Simulation summary

When C5H6OS [No. 14] is calculated with r2SCAN+rVV10, the electron effective mass is 4.80 mₑ.

We ran r²SCAN on Ni3Zn [No. 65] and found that its nearest-neighbour Ni–Ni distance is 2.48 Å and its nearest-neighbour Ni–Zn distance is 2.48 Å.

When Y2FeNi [No. 38] is calculated with r²SCAN, the nearest-neighbour Fe–Ni distance is 2.32 Å and the nearest-neighbour Y–Fe distance is 2.96 Å.

We ran r2SCAN+U on CaAgCrF6 [No. 163] and found that its dE_g/dP is -54.2 meV/GPa, its calculated V(dE_g/dV) is 2.02 eV, its calculated direct band gap deformation potential ∂E_g,dir/∂ln V is 2.16 eV, its d ln M/d ln V is 0.02 and its bulk modulus −V(∂P/∂V) is 37.2 GPa.